Relaxed structures from a DFT study of a Si vacancy near the interface of SiO2 on Si0.75Ge0.25(110) strained to Si

They can include metastable forms and reference structures, such as a clean host or a free molecule. Learned potentials proposed many of the starting structures, and made any amorphous part.

A periodic cell (Ge24H6O73Si127, charge -1, net moment 1 μB), relaxed in HSE06:
230
Lattice="10.8886 0 0 0 11.5491 0 -0.1192 0.8476 31.2664" pbc="T T T"
Si 1.523 4.066 0.567
Si 7.982 6.057 0.65
Si 1.519 0.294 0.673
Si 7.955 2.138 0.666
Si 2.877 6.011 0.705
Si 1.483 7.878 0.689
Si 2.92 2.178 0.809
Si 2.75 9.854 0.765
Si 8.078 9.913 0.831
Si 6.641 0.197 0.871
Si 6.705 4.11 0.867
Si 6.721 8.008 0.872
Si 0.02 0.262 2.546
Si 9.513 2.162 2.49
Si 0.034 4.082 2.472
Si 9.512 5.986 2.474
Ge 0.027 7.918 2.599
Si 9.546 9.891 2.647
Si 4.05 6.008 2.736
Si 4.014 9.871 2.748
Si 5.375 0.212 2.812
Si 4.075 2.143 2.815
Ge 5.433 4.086 2.845
Ge 5.415 7.957 2.83
Si 8.194 2.141 4.506
Si 1.31 4.111 4.499
Si 8.227 5.998 4.499
Si 1.256 0.218 4.582
Si 2.685 6.002 4.621
Si 1.321 7.902 4.636
Ge 8.205 9.86 4.641
Si 6.803 0.247 4.653
Ge 2.633 2.149 4.666
Si 6.888 4.08 4.695
Si 6.85 7.895 4.707
Ge 2.672 9.857 4.692
Si 9.546 6.035 6.443
Ge 9.512 2.1 6.522
Ge 0.015 4.095 6.505
Si 4.094 5.992 6.523
Si 5.475 0.206 6.597
Ge 4.078 2.152 6.625
Si 5.479 4.089 6.576
Si 0.009 7.937 6.58
Si 5.457 7.909 6.607
Si 4.114 9.838 6.622
Si 9.53 9.833 6.625
Si 0.012 11.71 6.567
Ge 8.164 5.999 8.369
Si 8.137 2.132 8.485
Si 6.79 4.048 8.5
Si 1.346 4.068 8.507
Ge 2.744 6.011 8.503
Si 1.361 7.958 8.521
Si 8.16 9.834 8.543
Si 6.806 11.753 8.524
Si 2.678 2.145 8.557
Si 6.786 7.925 8.553
Si 2.865 9.755 8.625
Ge 1.387 11.694 8.557
Si 9.504 2.148 10.403
Ge 5.385 4.018 10.44
Si -0.029 4.067 10.415
Si 4.147 6.043 10.441
Ge 9.509 6.049 10.385
Si -0.012 8.011 10.444
Si 3.989 2.107 10.47
Si 9.402 9.834 10.542
Ge 5.426 11.739 10.492
Si 10.813 11.731 10.482
Si 4.251 9.662 10.616
Si 5.773 7.726 10.676
Ge 7.765 6.301 12.104
Si 8.128 2.207 12.308
Si 1.316 4.131 12.335
Ge 2.71 6.082 12.346
Si 2.648 2.183 12.39
Si 6.766 4.122 12.363
Si 1.306 8.021 12.396
Si 2.754 9.868 12.437
Si 1.359 11.773 12.354
Si 6.8 11.827 12.439
Ge 7.858 9.663 12.495
Si 9.306 6.235 14.101
Ge 9.529 2.272 14.216
Si 10.777 4.293 14.189
Si 4.035 2.233 14.283
Si 5.407 4.133 14.281
Ge 4.205 6.214 14.28
Si 10.793 8.036 14.299
Si 5.617 8.191 14.277
Si 9.41 9.915 14.329
Ge -0.01 11.801 14.32
Si 5.391 11.887 14.317
Si 4.063 9.942 14.406
Si 1.403 4.226 16.043
Ge 8.034 6.14 16.117
Ge 8.193 2.244 16.231
Si 2.709 2.256 16.198
Si 6.736 4.145 16.203
Si 2.752 6.119 16.193
Si 6.742 11.878 16.238
Ge 1.272 8.018 16.305
Si 2.686 9.972 16.348
Si 8.069 9.961 16.258
Si 1.333 11.902 16.303
Si 6.653 8.098 16.385
Si 0.179 4.276 17.996
Si 9.491 5.999 17.97
Si 4.073 2.245 18.142
Si 9.674 2.392 18.124
Si 5.436 4.149 18.162
Si 4.029 6.031 18.157
Si 10.634 8.029 18.201
Si 9.397 10.043 18.154
Si 5.414 11.846 18.176
Si -0.036 11.877 18.236
Si 5.265 7.995 18.355
Si 3.967 10.016 18.355
H 3.174 2.256 19.333
O 8.554 5.557 19.264
O 8.661 2.817 19.358
O 1.027 4.404 19.424
O 6.376 4.118 19.528
O 3.128 5.98 19.536
O 8.51 10.182 19.546
O 6.376 11.771 19.521
O 0.847 11.663 19.614
O 3.104 10.326 19.744
O 6.047 7.714 19.806
Si 7.952 4.182 19.866
Si 1.906 5.373 20.38
Si 7.389 10.914 20.434
Si 0.266 7.96 20.472
Si 1.746 10.699 20.552
O 1.036 9.306 20.95
O 1.033 6.604 20.955
H 9.844 7.966 21.149
Si 6.091 8.24 21.321
O 6.639 9.759 21.288
O 8.245 4.216 21.434
O 8.04 11.945 21.497
O 2.456 4.535 21.644
O 4.623 8.28 22.02
O 1.931 11.479 21.951
O 6.97 7.27 22.302
O 4.909 4 22.549
O 3.05 2.129 22.575
Si 3.313 3.716 22.709
Si 8.69 4.642 22.899
Si 7.667 0.864 22.992
O 6.578 2.045 23.002
O 9.165 6.195 23.006
Si 2.047 1.001 23.147
O 9.913 3.737 23.417
Si 8.088 7.31 23.488
O 0.669 1.712 23.62
Si 6.049 3.452 23.57
Si 4.447 8.382 23.621
O 8.412 8.9 23.669
O 8.998 1.298 23.771
O 7.328 4.422 23.77
O 6.994 11.193 23.775
O 3.216 9.33 24.006
Si 10.174 2.319 24.155
O 2.909 4.082 24.248
O 4.103 6.908 24.219
O 5.823 8.949 24.275
Si 7.226 9.75 24.413
O 2.65 11.818 24.467
H 0.411 9.207 24.821
O 0.8 10.077 24.889
O 5.318 3.31 25.018
Si 2.394 10.307 24.996
O 7.835 6.878 25.053
Si 3.87 3.823 25.534
Si 3.591 6.722 25.746
O 10.107 2.571 25.763
O 1.989 6.973 25.853
O 7.608 9.976 25.965
O 10.287 7.162 26.158
O 9.051 4.899 26.344
O 3.981 5.253 26.292
Si 8.802 6.494 26.295
H 6.648 0.731 26.527
O 3.247 2.706 26.504
O 2.907 10.073 26.523
O 4.348 7.856 26.596
Si 9.469 3.461 26.954
Si 0.808 7.051 26.95
Si 6.786 10.909 27.017
O 5.347 10.253 27.232
Si 4.085 9.284 27.306
O 8.121 7.046 27.647
O 8.157 2.808 27.653
O 1.405 1.315 27.834
Si 2.675 2.299 27.947
O 0.901 5.789 27.924
O 1.028 8.325 27.901
O 10.507 3.613 28.188
O 7.526 10.897 28.45
O 9.907 12.033 28.601
O 2.201 3.649 28.707
O 9.718 9.437 28.747
O 3.788 1.518 28.825
Si 0.818 4.474 28.831
O 7.409 4.953 28.947
O 3.871 8.883 28.864
Si 7.488 3.358 29.024
Si 7.428 6.55 29.013
Si 0.581 12.124 29.006
O 5.967 2.848 29.118
O 5.917 7.127 29.1
Si 0.391 9.19 29.089
Si 8.965 10.819 29.125
O 1.151 10.617 29.158
Si 4.824 2.07 29.935
Si 4.77 7.976 29.87
O 8.34 2.916 30.339
O 8.317 6.982 30.307
O 0.707 1.314 30.438
O 0.58 4.841 30.386
O 0.522 8.511 30.544
O 3.781 6.972 30.667
O 8.862 10.893 30.726
O 5.528 0.906 30.804
O 3.998 3.037 30.929
O 5.528 8.971 30.888
H 3.581 10.723 30.897
H 5.607 4.998 31.019

A periodic cell (Ge24H6O73Si127, charge -2), relaxed in HSE06:
230
Lattice="10.8886 0 0 0 11.5491 0 -0.1192 0.8476 31.2664" pbc="T T T"
Si 1.524 4.091 0.572
Si 1.529 0.322 0.676
Si 7.965 2.167 0.682
Si 2.881 6.035 0.718
Si 7.994 6.086 0.655
Si 1.492 7.904 0.687
Si 2.927 2.209 0.818
Si 2.761 9.882 0.767
Si 8.085 9.942 0.83
Si 6.649 0.227 0.886
Si 6.717 4.141 0.877
Si 6.73 8.036 0.877
Si 0.032 0.301 2.547
Si 9.525 2.201 2.5
Si 0.044 4.122 2.483
Si 9.521 6.025 2.483
Ge 0.041 7.953 2.6
Si 9.56 9.928 2.637
Si 4.055 6.043 2.749
Si 5.383 0.25 2.822
Si 4.084 2.183 2.821
Ge 5.426 7.991 2.838
Si 4.024 9.906 2.752
Ge 5.444 4.125 2.855
Si 8.209 2.19 4.518
Si 1.319 4.16 4.514
Si 8.24 6.043 4.515
Si 1.273 0.266 4.579
Si 2.701 6.046 4.644
Si 1.332 7.942 4.642
Ge 8.22 9.901 4.628
Si 6.82 0.291 4.658
Ge 2.646 2.198 4.674
Si 6.9 4.127 4.704
Si 6.86 7.939 4.718
Ge 2.682 9.898 4.695
Ge 9.529 2.162 6.535
Ge 0.036 4.162 6.531
Si 9.544 6.086 6.473
Si 0.025 0.221 6.558
Si 5.487 0.254 6.598
Ge 4.101 2.207 6.626
Si 5.5 4.144 6.59
Si 4.112 6.045 6.55
Si 0.023 7.978 6.587
Si 5.477 7.962 6.627
Si 4.124 9.884 6.625
Si 9.556 9.886 6.598
Ge 8.171 6.059 8.415
Si 6.816 0.255 8.524
Si 2.694 2.213 8.55
Si 8.146 2.184 8.494
Si 1.383 4.143 8.533
Si 6.801 4.103 8.523
Si 1.377 7.995 8.531
Si 8.185 9.892 8.498
Ge 1.41 11.761 8.535
Ge 2.815 6.084 8.572
Si 6.799 7.998 8.582
Si 2.855 9.813 8.615
Si 9.52 2.182 10.408
Si -0.02 4.111 10.424
Si -0.015 8.026 10.442
Si 3.991 2.194 10.468
Ge 5.404 4.101 10.473
Ge 9.486 6.071 10.457
Si 4.266 6.192 10.519
Si 9.449 9.893 10.471
Ge 5.4 11.819 10.47
Si 10.847 11.779 10.455
Si 4.237 9.737 10.588
Si 5.913 7.963 10.784
Ge 7.739 6.284 12.224
Si 8.129 2.187 12.311
Si 1.331 4.137 12.341
Ge 7.774 9.653 12.252
Si 2.643 2.183 12.39
Si 6.788 4.092 12.402
Ge 2.731 6.092 12.36
Si 1.309 8.021 12.391
Si 2.759 9.87 12.436
Si 1.357 11.767 12.353
Si 6.79 11.831 12.405
Si 9.328 6.151 14.129
Ge 9.527 2.225 14.217
Si 10.795 4.239 14.21
Si 5.656 8.066 14.234
Si 9.294 9.807 14.214
Si 4.028 2.176 14.285
Si 5.382 4.086 14.291
Ge 4.175 6.171 14.336
Si 10.767 7.99 14.276
Ge 10.808 11.71 14.279
Si 5.38 11.821 14.297
Si 4.097 9.84 14.397
Si 1.386 4.151 16.069
Ge 8.018 6.097 16.127
Si 2.678 2.179 16.187
Ge 8.172 2.196 16.223
Si 6.719 4.1 16.207
Si 2.705 6.054 16.215
Si 8.023 9.886 16.203
Si 6.723 11.823 16.224
Ge 1.249 7.98 16.288
Si 2.684 9.919 16.326
Si 1.291 11.822 16.267
Si 6.596 8.034 16.38
Si 0.151 4.215 18.008
Si 9.47 5.946 17.974
Si 4.048 2.186 18.128
Si 9.641 2.337 18.122
Si 9.364 9.991 18.1
Si 5.408 4.1 18.156
Si 3.998 5.985 18.165
Si 10.611 7.986 18.184
Si -0.069 11.82 18.206
Si 5.39 11.793 18.165
Si 3.941 9.963 18.349
Si 5.245 7.943 18.357
H 3.157 2.193 19.327
O 8.537 5.505 19.275
O 8.625 2.757 19.363
O 0.999 4.35 19.443
O 6.346 4.069 19.532
O 8.468 10.145 19.492
O 6.339 11.739 19.527
O 3.114 5.923 19.56
O 0.802 11.603 19.6
O 3.07 10.279 19.744
O 6.028 7.659 19.816
Si 7.923 4.129 19.859
Si 1.875 5.332 20.384
Si 7.372 10.876 20.406
Si 0.237 7.925 20.453
Si 1.709 10.654 20.538
O 1.001 6.569 20.948
O 0.999 9.268 20.974
H 9.814 7.929 21.133
Si 6.084 8.206 21.315
O 6.643 9.72 21.281
O 8.221 4.169 21.432
O 8.04 11.9 21.476
O 2.415 4.509 21.668
O 1.879 11.446 21.945
O 4.62 8.259 22.023
O 6.958 7.243 22.311
O 4.887 3.966 22.54
O 3.027 2.098 22.572
Si 3.291 3.687 22.709
Si 8.67 4.614 22.886
Si 7.658 0.833 22.963
O 6.574 2.02 22.973
O 9.152 6.164 22.999
Si 2.02 0.972 23.133
O 9.892 3.709 23.412
Si 6.038 3.421 23.55
Si 8.086 7.287 23.483
O 0.644 1.679 23.622
Si 4.454 8.361 23.622
O 8.417 8.881 23.655
O 8.983 1.263 23.762
O 7.309 4.399 23.762
O 6.979 11.166 23.751
O 3.233 9.324 24
Si 10.15 2.296 24.153
O 4.104 6.892 24.224
H 0.389 9.611 24.232
O 2.904 4.049 24.253
O 5.829 8.923 24.283
Si 7.228 9.731 24.399
O 2.609 11.778 24.452
O 5.317 3.269 25.002
O 7.831 6.865 25.049
O 0.834 9.864 25.041
Si 2.4 10.269 25.009
Si 3.879 3.8 25.529
Si 3.592 6.7 25.75
O 10.081 2.551 25.76
O 1.993 6.933 25.857
O 7.625 9.978 25.944
O 10.277 7.138 26.159
O 9.028 4.884 26.34
O 4.005 5.23 26.282
Si 8.796 6.483 26.294
O 3.265 2.688 26.509
O 2.931 10.084 26.531
H 6.624 12.265 26.497
O 4.338 7.839 26.604
Si 0.802 7.067 26.936
Si 9.463 3.455 26.954
Si 6.795 10.902 26.997
O 5.374 10.214 27.231
Si 4.094 9.27 27.312
O 8.112 7.048 27.641
O 8.16 2.803 27.67
O 1.411 1.329 27.834
O 0.888 5.821 27.941
O 1.032 8.344 27.884
Si 2.681 2.312 27.955
O 10.517 3.624 28.172
O 7.543 10.919 28.423
O 9.919 12.05 28.597
O 2.205 3.673 28.69
O 9.726 9.453 28.747
O 3.788 1.535 28.844
Si 0.819 4.494 28.827
O 3.875 8.885 28.871
Si 7.492 3.369 29.036
O 7.42 4.964 28.95
Si 7.434 6.561 29.018
Si 0.59 12.138 29.008
O 5.968 2.867 29.121
O 5.921 7.135 29.106
Si 0.402 9.203 29.079
O 1.161 10.631 29.15
Si 8.973 10.836 29.117
Si 4.827 2.096 29.949
Si 4.78 7.988 29.883
O 8.324 7.002 30.306
O 0.718 1.332 30.436
O 8.345 2.932 30.35
O 0.584 4.845 30.386
O 0.539 8.53 30.535
O 3.795 6.987 30.684
O 8.853 10.919 30.713
O 5.534 0.937 30.816
O 4 3.073 30.93
O 5.541 8.993 30.885
H 3.585 10.754 30.893
H 5.625 5.023 31.023

A periodic cell (Ge24H6O73Si127, charge -3, net moment 1 μB), relaxed in HSE06:
230
Lattice="10.8886 0 0 0 11.5491 0 -0.1192 0.8476 31.2664" pbc="T T T"
Si 1.51 4.097 0.577
Si 1.509 0.327 0.677
Si 7.948 2.17 0.685
Si 2.866 6.041 0.716
Si 7.977 6.087 0.66
Si 1.472 7.907 0.69
Si 2.91 2.212 0.82
Si 2.741 9.886 0.765
Si 8.072 9.946 0.836
Si 6.633 0.23 0.89
Si 6.696 4.143 0.88
Si 6.715 8.04 0.871
Si 0.012 0.307 2.547
Si 9.505 2.207 2.502
Si 0.026 4.127 2.486
Si 9.5 6.028 2.491
Ge 0.021 7.956 2.604
Si 9.542 9.932 2.644
Si 4.032 6.05 2.747
Si 4 9.91 2.748
Si 5.36 0.254 2.822
Si 4.06 2.188 2.826
Ge 5.405 7.996 2.825
Ge 5.419 4.131 2.856
Si 8.176 2.197 4.513
Si 1.293 4.166 4.522
Si 8.219 6.05 4.527
Si 1.246 0.273 4.583
Si 2.679 6.05 4.644
Si 1.308 7.947 4.649
Ge 8.198 9.906 4.636
Si 6.795 0.294 4.658
Ge 2.623 2.204 4.684
Si 6.874 4.136 4.706
Si 6.835 7.946 4.706
Ge 2.657 9.906 4.691
Ge 9.486 2.17 6.53
Ge -0.003 4.163 6.535
Si 4.09 6.051 6.549
Si 9.507 6.096 6.5
Si -0.017 0.238 6.555
Si 5.47 0.258 6.604
Ge 4.087 2.213 6.635
Si 5.483 4.152 6.599
Si -0.009 7.984 6.592
Si 5.455 7.97 6.613
Si 4.099 9.893 6.618
Si 9.523 9.892 6.619
Ge 1.367 0.241 8.526
Si 6.802 0.256 8.532
Si 8.125 2.19 8.507
Si 1.352 4.131 8.528
Si 6.788 4.115 8.535
Ge 8.143 6.08 8.462
Si 1.349 8 8.528
Si 8.158 9.884 8.53
Si 2.69 2.222 8.565
Ge 2.762 6.071 8.55
Si 6.737 8.008 8.585
Si 2.79 9.85 8.582
Si 9.509 2.184 10.422
Si -0.035 4.117 10.432
Si -0.025 8.025 10.449
Si 4.017 2.207 10.479
Ge 5.416 4.135 10.5
Ge 9.468 6.075 10.515
Si 4.204 6.191 10.476
Si 4.156 9.769 10.526
Si 9.431 9.886 10.509
Ge 5.401 11.811 10.488
Si 10.824 11.776 10.462
Si 5.734 7.994 10.72
Si 8.106 2.181 12.318
Si 1.336 4.13 12.345
Ge 7.775 6.381 12.343
Ge 7.79 9.553 12.332
Si 2.657 2.184 12.393
Si 6.845 4.141 12.412
Ge 2.725 6.09 12.356
Si 1.31 8.024 12.398
Si 2.753 9.877 12.429
Si 1.358 11.774 12.354
Si 6.832 11.775 12.405
Ge 9.539 2.218 14.213
Si -0.043 4.21 14.247
Si 9.411 6.102 14.164
Si 5.685 8.07 14.19
Si 9.354 9.822 14.24
Si 4.061 2.174 14.282
Si 5.413 4.088 14.279
Ge 4.203 6.172 14.314
Si 10.796 7.981 14.305
Ge -0.046 11.72 14.302
Si 5.408 11.816 14.286
Si 4.119 9.839 14.381
Si 1.446 4.127 16.089
Ge 8.058 6.089 16.14
Si 2.739 2.168 16.207
Ge 8.191 2.192 16.226
Si 6.745 4.102 16.203
Si 2.747 6.048 16.207
Si 8.059 9.884 16.214
Si 6.748 11.815 16.221
Ge 1.298 7.977 16.293
Si 6.627 8.03 16.348
Si 2.719 9.921 16.324
Si 1.333 11.829 16.279
Si 0.185 4.208 18.007
Si 9.504 5.942 17.988
Si 4.101 2.182 18.145
Si 9.669 2.333 18.121
Si 9.396 9.985 18.11
Si 5.448 4.102 18.157
Si 4.035 5.982 18.157
Si 10.65 7.983 18.182
Si -0.04 11.819 18.205
Si 5.43 11.787 18.169
Si 5.282 7.942 18.337
Si 3.975 9.963 18.345
H 3.205 2.19 19.342
O 8.611 5.503 19.325
O 8.668 2.754 19.38
O 6.393 4.084 19.532
O 1.019 4.347 19.456
O 8.525 10.132 19.527
O 6.387 11.723 19.53
O 3.143 5.921 19.552
O 0.827 11.606 19.608
O 3.098 10.274 19.745
O 6.062 7.661 19.808
Si 7.967 4.126 19.87
Si 1.904 5.335 20.376
Si 0.268 7.925 20.449
Si 7.412 10.863 20.415
Si 1.736 10.652 20.534
O 1.04 6.574 20.955
O 1.026 9.269 20.984
H 9.852 7.922 21.145
Si 6.11 8.2 21.305
O 6.675 9.713 21.296
O 8.228 4.144 21.454
O 8.062 11.893 21.495
O 2.446 4.514 21.666
O 1.904 11.445 21.948
O 4.643 8.251 22.016
O 6.973 7.232 22.312
O 3.044 2.101 22.579
O 4.91 3.963 22.553
Si 3.312 3.69 22.709
Si 8.686 4.601 22.898
Si 7.673 0.825 22.976
O 6.581 2.005 22.997
O 9.166 6.152 23.012
Si 2.038 0.972 23.132
O 9.915 3.707 23.429
Si 8.097 7.277 23.484
O 0.661 1.673 23.633
Si 6.054 3.412 23.566
Si 4.47 8.354 23.611
O 8.433 8.868 23.665
O 8.996 1.262 23.776
O 7.331 4.38 23.786
O 7 11.158 23.77
O 3.255 9.325 23.989
Si 10.167 2.291 24.164
O 4.105 6.889 24.218
H 0.421 9.61 24.172
O 2.917 4.054 24.252
O 5.843 8.911 24.281
Si 7.242 9.716 24.404
O 2.632 11.78 24.452
O 5.324 3.269 25.016
O 7.828 6.856 25.049
O 0.843 9.866 24.992
Si 2.411 10.267 24.991
Si 3.883 3.801 25.532
Si 3.592 6.702 25.744
O 10.09 2.547 25.773
O 1.993 6.937 25.857
O 7.626 9.956 25.955
O 10.273 7.132 26.155
O 9.027 4.879 26.344
O 4.005 5.234 26.283
Si 8.792 6.477 26.296
O 3.258 2.693 26.51
O 2.918 10.074 26.52
H 6.642 12.257 26.484
O 4.342 7.842 26.593
Si 0.797 7.065 26.933
Si 9.459 3.45 26.961
Si 6.795 10.895 26.994
O 5.361 10.227 27.214
Si 4.089 9.272 27.302
O 8.109 7.044 27.642
O 8.151 2.8 27.67
O 1.4 1.331 27.829
O 0.885 5.814 27.933
O 1.017 8.342 27.882
Si 2.671 2.312 27.954
O 10.507 3.623 28.182
O 7.529 10.916 28.426
O 9.905 12.049 28.592
O 2.196 3.673 28.69
O 9.712 9.455 28.744
O 3.776 1.533 28.841
Si 0.81 4.495 28.831
O 7.405 4.961 28.937
O 3.869 8.886 28.858
Si 7.476 3.367 29.035
Si 7.421 6.558 29.017
Si 0.578 12.14 29.004
O 5.951 2.866 29.113
O 5.907 7.132 29.095
Si 0.388 9.203 29.077
O 1.148 10.632 29.137
Si 8.96 10.838 29.121
Si 4.813 2.096 29.95
Si 4.77 7.99 29.876
O 8.326 2.933 30.349
O 8.308 6.996 30.305
O 0.705 1.335 30.429
O 0.574 4.853 30.385
O 0.524 8.532 30.531
O 3.779 6.996 30.677
O 8.841 10.925 30.715
O 5.524 0.937 30.812
O 3.984 3.072 30.927
O 5.539 9 30.864
H 3.559 10.755 30.884
H 5.614 5.024 31.017

A periodic cell (Ge24H6O73Si127, charge -4), relaxed in HSE06:
230
Lattice="10.8886 0 0 0 11.5491 0 -0.1192 0.8476 31.2664" pbc="T T T"
Si 1.501 4.1 0.58
Si 1.496 0.327 0.679
Si 7.937 2.172 0.688
Si 2.857 6.044 0.714
Si 7.968 6.087 0.663
Si 1.46 7.907 0.691
Si 2.898 2.212 0.822
Si 2.729 9.887 0.765
Si 8.062 9.946 0.84
Si 6.622 0.23 0.893
Si 6.684 4.144 0.882
Si 6.704 8.041 0.873
Si 0.001 0.308 2.548
Si 9.494 2.208 2.501
Si 0.017 4.128 2.488
Si 9.488 6.028 2.495
Ge 0.01 7.956 2.605
Si 9.53 9.932 2.648
Si 4.017 6.052 2.746
Si 3.986 9.91 2.748
Si 5.345 0.253 2.821
Si 4.044 2.188 2.83
Ge 5.393 7.996 2.827
Ge 5.404 4.133 2.858
Si 8.156 2.197 4.508
Si 1.278 4.167 4.528
Si 8.207 6.052 4.534
Si 1.23 0.272 4.589
Si 2.668 6.05 4.646
Ge 8.186 9.904 4.642
Si 6.782 0.292 4.657
Ge 2.611 2.204 4.694
Si 6.861 4.139 4.706
Si 1.294 7.947 4.654
Si 6.819 7.946 4.712
Ge 2.645 9.906 4.693
Ge 9.459 2.169 6.527
Ge 10.86 4.157 6.538
Si 9.484 6.098 6.518
Si 10.845 0.241 6.556
Si 5.465 0.253 6.608
Ge 4.087 2.213 6.64
Si 5.478 4.155 6.605
Si 4.082 6.052 6.55
Si 5.453 7.971 6.632
Si 10.861 7.984 6.594
Si 4.09 9.892 6.619
Si 9.499 9.889 6.635
Si 6.797 0.248 8.542
Ge 1.351 0.259 8.516
Si 8.112 2.188 8.516
Si 1.338 4.115 8.521
Si 6.782 4.12 8.545
Ge 2.729 6.054 8.535
Ge 8.125 6.095 8.494
Si 1.344 8 8.519
Si 2.697 2.224 8.573
Si 6.691 8.007 8.638
Si 2.759 9.869 8.565
Si 8.142 9.869 8.56
Si 9.498 2.183 10.433
Si 10.847 4.114 10.432
Si 4.164 6.192 10.446
Si -0.016 8.026 10.446
Si 4.042 2.205 10.487
Ge 5.418 4.157 10.516
Ge 9.477 6.077 10.54
Si 4.117 9.763 10.494
Si 9.447 9.889 10.526
Ge 5.404 11.786 10.503
Si 10.822 11.782 10.461
Si 5.647 7.986 10.765
Si 8.076 2.182 12.319
Si 1.337 4.12 12.345
Ge 2.716 6.081 12.348
Si 2.67 2.183 12.392
Si 6.884 4.201 12.413
Ge 7.815 6.493 12.39
Si 1.314 8.024 12.402
Ge 7.854 9.458 12.373
Si 2.748 9.882 12.42
Si 6.876 11.715 12.403
Si 1.363 11.779 12.353
Si 5.666 8.063 14.125
Ge 9.539 2.218 14.204
Si 9.463 6.085 14.172
Si 4.09 2.168 14.274
Si 5.43 4.095 14.264
Si -0.02 4.195 14.264
Ge 4.197 6.166 14.307
Si 10.822 7.98 14.326
Si 9.408 9.841 14.254
Ge -0.019 11.736 14.315
Si 5.428 11.8 14.27
Si 4.119 9.835 14.374
Si 1.472 4.107 16.099
Ge 8.077 6.091 16.133
Si 2.779 2.164 16.212
Ge 8.199 2.191 16.224
Si 6.758 4.107 16.195
Si 2.759 6.038 16.209
Si 8.078 9.881 16.207
Si 6.761 11.808 16.215
Ge 1.328 7.976 16.3
Si 6.632 8.031 16.294
Si 2.733 9.928 16.325
Si 1.355 11.841 16.288
Si 0.196 4.201 18.003
Si 9.517 5.94 17.986
Si 9.677 2.33 18.12
Si 4.055 5.983 18.15
Si 9.406 9.98 18.109
Si 4.133 2.183 18.15
Si 5.469 4.107 18.152
Si 10.667 7.981 18.178
Si -0.031 11.818 18.201
Si 5.451 11.784 18.167
Si 5.304 7.946 18.309
Si 3.992 9.965 18.339
H 3.234 2.192 19.347
O 8.648 5.5 19.345
O 8.682 2.749 19.389
O 6.413 4.098 19.532
O 1.028 4.348 19.459
O 8.554 10.124 19.545
O 6.41 11.715 19.533
O 3.163 5.921 19.552
O 0.832 11.604 19.613
O 3.111 10.272 19.747
O 6.084 7.666 19.793
Si 7.985 4.126 19.869
Si 1.917 5.339 20.367
Si 0.28 7.924 20.444
Si 7.431 10.855 20.416
Si 1.746 10.648 20.528
O 1.058 6.577 20.956
O 1.038 9.267 20.99
H 9.871 7.918 21.156
Si 6.125 8.196 21.29
O 6.69 9.708 21.305
O 8.228 4.134 21.462
O 8.073 11.886 21.505
O 2.457 4.518 21.664
O 1.911 11.442 21.948
O 4.658 8.24 22.007
O 6.984 7.226 22.304
O 3.046 2.103 22.582
O 4.918 3.959 22.558
Si 3.317 3.692 22.704
Si 8.691 4.593 22.9
Si 7.678 0.818 22.98
O 6.582 1.995 23.008
O 9.173 6.143 23.019
Si 2.042 0.969 23.128
O 9.922 3.701 23.434
Si 8.104 7.271 23.478
O 0.664 1.666 23.64
Si 6.06 3.406 23.57
Si 4.48 8.346 23.599
O 8.443 8.862 23.665
O 8.997 1.258 23.787
O 7.339 4.37 23.795
O 7.005 11.151 23.778
O 3.271 9.326 23.978
H 0.446 9.595 24.13
Si 10.17 2.285 24.169
O 2.92 4.056 24.249
O 4.104 6.886 24.213
O 5.851 8.898 24.278
Si 7.248 9.705 24.402
O 2.639 11.779 24.451
O 5.325 3.267 25.021
O 7.826 6.853 25.045
O 0.851 9.855 24.958
Si 2.418 10.262 24.975
Si 3.882 3.801 25.531
Si 3.591 6.701 25.738
O 10.09 2.545 25.778
O 1.991 6.937 25.853
O 7.628 9.942 25.956
O 10.269 7.129 26.151
O 9.024 4.877 26.343
O 4.003 5.234 26.281
Si 8.787 6.475 26.294
O 3.252 2.695 26.508
O 2.911 10.066 26.509
H 6.653 12.25 26.471
O 4.341 7.84 26.587
Si 0.794 7.063 26.929
Si 9.453 3.449 26.963
Si 6.795 10.888 26.986
O 5.355 10.232 27.196
Si 4.086 9.271 27.293
O 8.104 7.043 27.639
O 8.143 2.799 27.669
O 1.391 1.332 27.825
O 0.881 5.811 27.925
O 1.01 8.342 27.876
Si 2.664 2.311 27.952
O 10.499 3.624 28.185
O 7.521 10.911 28.422
O 9.896 12.048 28.588
O 2.189 3.673 28.685
O 9.705 9.456 28.739
O 3.769 1.532 28.837
Si 0.805 4.496 28.832
O 3.867 8.89 28.849
O 7.393 4.961 28.925
Si 7.464 3.368 29.034
Si 7.412 6.558 29.015
Si 0.569 12.141 29.001
O 5.938 2.869 29.105
O 5.898 7.133 29.086
Si 0.382 9.203 29.073
O 1.141 10.632 29.125
Si 8.952 10.836 29.121
Si 4.804 2.096 29.949
Si 4.763 7.992 29.873
O 8.312 2.936 30.346
O 8.296 6.995 30.302
O 0.697 1.334 30.425
O 0.568 4.857 30.381
O 0.517 8.533 30.525
O 3.767 7.002 30.668
O 8.829 10.923 30.712
O 5.52 0.938 30.805
O 3.97 3.07 30.922
O 5.537 9.002 30.855
H 3.541 10.757 30.878
H 5.61 5.024 31.012
